First-principles data

Compound	Space group	Case	Functional	Remark	Average electron effective mass [m0]
PBr2	P-1	-	rev-vdW-DF2	-	1.05
C$_{24}$H$_{14}$N$_{2}$O$_{2}$Te$_{2}$	P2$_{1}$/c	-	DFT (LDA)	doubtful	3.09
MoSnCu$_{6}$S$_{8}$	F$\bar{4}$3m	-	hybrid DFT (HSE06)	-	1.97
Al$_{2}$Zn$_{3}$O$_{6}$	R3m	-	DFT (r2SCAN)	-	0.33
Ba2Ag2ZrSe4S	Cm	-	DFT (r2SCAN)	-	0.52
CsMnBr$_{3}$ (cesium manganese bromide)	P6$_{3}$/mmc	(0001) biaxial strain, ε = -1%	PBEsol+U	not the ground state	1.34
C2H8FN4O4P	Cc	-	r2SCAN+rVV10	doubtful	3.34
Ca$_{4}$SbAsBr$_{2}$	I$\bar{4}$m2	-	DFT (LDA)	-	0.35